MnCrSe4 [P2/m] by r²SCAN+rVV10 => magnitude of the Cr quadrupole coupling constant 0.833 MHz, position of the highest-frequency peak in the chromium NQR spectrum 0.443 MHz
Rb2NaNp3O12 [R-3m] by DFT-r2SCAN => magnitude of the Na quadrupole coupling constant 2.66 MHz, position of the highest-frequency peak in the sodium NQR spectrum 1.33 MHz, main component Vzz of the EFG tensor at Np 110 ×10²¹ V/m², quadrupole asymmetry parameter for neptunium 0.26
Sr6Ca12Mg [R-3] by DFT-r2SCAN => magnitude of the Mg quadrupole coupling constant 1.55 MHz, position of the highest-frequency peak in the magnesium NQR spectrum 0.465 MHz
Sc4Ru2Cu [R-3m] by DFT-r2SCAN => magnitude of the Cu quadrupole coupling constant 3.85 MHz, position of the highest-frequency peak in the copper NQR spectrum 1.93 MHz
C19H7BF10O [P-1] by r²SCAN+rVV10 => magnitude of the O quadrupole coupling constant 8.50 MHz, position of the highest-frequency peak in the oxygen NQR spectrum 2.52 MHz
BaSrZrSnO6 [F-43m] by DFT-r2SCAN => magnitude of the O quadrupole coupling constant 2.55 MHz, position of the highest-frequency peak in the oxygen NQR spectrum 0.748 MHz
Ba2MgZn2 [C2/c] by DFT-r2SCAN => magnitude of the Mg quadrupole coupling constant 2.17 MHz, position of the highest-frequency peak in the magnesium NQR spectrum 0.593 MHz, main component Vzz of the EFG tensor at Zn 2.81 ×10²¹ V/m², quadrupole asymmetry parameter for zinc 0.45, magnitude of the Zn quadrupole coupling constant 8.29 MHz, position of the highest-frequency peak in the zinc NQR spectrum 2.40 MHz
Ti2Ta2Co [I4/mmm] by DFT-r2SCAN => magnitude of the Ta quadrupole coupling constant 768 MHz, position of the highest-frequency peak in the tantalum NQR spectrum 165 MHz, main component Vzz of the EFG tensor at Co -4.10 ×10²¹ V/m², quadrupole asymmetry parameter for cobalt 0.00, magnitude of the Co quadrupole coupling constant 41.6 MHz, position of the highest-frequency peak in the cobalt NQR spectrum 8.92 MHz
Ga2ThBr6 [Pnnm] by r²SCAN+rVV10 => magnitude of the Th quadrupole coupling constant 670 MHz, position of the highest-frequency peak in the thorium NQR spectrum 185 MHz
HfZrMnCo [P4mm] by DFT-r2SCAN => magnitude of the Zr quadrupole coupling constant 11.1 MHz, position of the highest-frequency peak in the zirconium NQR spectrum 3.34 MHz, main component Vzz of the EFG tensor at Mn -0.80 ×10²¹ V/m², quadrupole asymmetry parameter for manganese 0.00, magnitude of the Mn quadrupole coupling constant 6.37 MHz, position of the highest-frequency peak in the manganese NQR spectrum 1.91 MHz
Ba2NiPt4Sb3 [P-4m2] by DFT-r2SCAN => magnitude of the Ni quadrupole coupling constant 13.2 MHz, position of the highest-frequency peak in the nickel NQR spectrum 6.61 MHz
CaPdAl [Pnma] by DFT-r2SCAN => magnitude of the Pd quadrupole coupling constant 121 MHz, position of the highest-frequency peak in the palladium NQR spectrum 33.6 MHz, main component Vzz of the EFG tensor at Al -1.18 ×10²¹ V/m², quadrupole asymmetry parameter for aluminum 0.33, magnitude of the Al quadrupole coupling constant 4.17 MHz, position of the highest-frequency peak in the aluminum NQR spectrum 1.23 MHz
Ba2ZnO3 [C2/c] by DFT-r2SCAN => magnitude of the Zn quadrupole coupling constant 55.4 MHz, position of the highest-frequency peak in the zinc NQR spectrum 16.5 MHz
Sc2PdCuGa4 [Amm2] by DFT-r2SCAN => magnitude of the Cu quadrupole coupling constant 10.0 MHz, position of the highest-frequency peak in the copper NQR spectrum 5.02 MHz
Pd2PtBi [P4/mmm] by DFT-r2SCAN => magnitude of the Bi quadrupole coupling constant 30.8 MHz, position of the highest-frequency peak in the bismuth NQR spectrum 5.14 MHz
GeS2F12 [Pnnm] by r²SCAN+rVV10 => magnitude of the S quadrupole coupling constant 36.7 MHz, position of the highest-frequency peak in the sulfur NQR spectrum 18.4 MHz
ZnNiO(AsO4) [Pnma] by r²SCAN+U => magnitude of the Ni quadrupole coupling constant 10.1 MHz, position of the highest-frequency peak in the nickel NQR spectrum 5.31 MHz, main component Vzz of the EFG tensor at As -2.67 ×10²¹ V/m², quadrupole asymmetry parameter for arsenic 0.13, magnitude of the As quadrupole coupling constant 20.1 MHz, position of the highest-frequency peak in the arsenic NQR spectrum 10.1 MHz
SrCaCuSe3 [Cmcm] by r²SCAN+rVV10 => magnitude of the Ca quadrupole coupling constant 0.427 MHz, position of the highest-frequency peak in the calcium NQR spectrum 0.088 MHz, main component Vzz of the EFG tensor at Cu 0.70 ×10²¹ V/m², quadrupole asymmetry parameter for copper 0.40, magnitude of the Cu quadrupole coupling constant 3.74 MHz, position of the highest-frequency peak in the copper NQR spectrum 1.92 MHz
CaScNi2Ga [Imm2] by DFT-r2SCAN => magnitude of the Sc quadrupole coupling constant 13.7 MHz, position of the highest-frequency peak in the scandium NQR spectrum 2.87 MHz, main component Vzz of the EFG tensor at Ni -4.20 ×10²¹ V/m², quadrupole asymmetry parameter for nickel 0.91, magnitude of the Ni quadrupole coupling constant 16.5 MHz, position of the highest-frequency peak in the nickel NQR spectrum 9.30 MHz
RbSmS2 [R-3m] by r²SCAN+rVV10 => magnitude of the S quadrupole coupling constant 0.025 MHz, position of the highest-frequency peak in the sulfur NQR spectrum 0.013 MHz
rhombohedral La2NiMnO6 [R-3] by r²SCAN+U => magnitude of the Ni quadrupole coupling constant 0.357 MHz, position of the highest-frequency peak in the nickel NQR spectrum 0.179 MHz, main component Vzz of the EFG tensor at Mn 0.28 ×10²¹ V/m², quadrupole asymmetry parameter for manganese 0.00, magnitude of the Mn quadrupole coupling constant 2.24 MHz, position of the highest-frequency peak in the manganese NQR spectrum 0.673 MHz
tetragonal KSbF6 [P42/mcm] by DFT-r2SCAN => magnitude of the Sb quadrupole coupling constant 14.6 MHz, position of the highest-frequency peak in the antimony NQR spectrum 4.30 MHz
Ca2Ni3Cu [R-3m] by DFT-r2SCAN => magnitude of the Ni quadrupole coupling constant 10.5 MHz, position of the highest-frequency peak in the nickel NQR spectrum 5.27 MHz, main component Vzz of the EFG tensor at Cu -5.62 ×10²¹ V/m², quadrupole asymmetry parameter for copper 0.00, magnitude of the Cu quadrupole coupling constant 29.9 MHz, position of the highest-frequency peak in the copper NQR spectrum 14.9 MHz
LaMnO3 [C2/c] by r²SCAN+U => magnitude of the Mn quadrupole coupling constant 6.44 MHz, position of the highest-frequency peak in the manganese NQR spectrum 1.71 MHz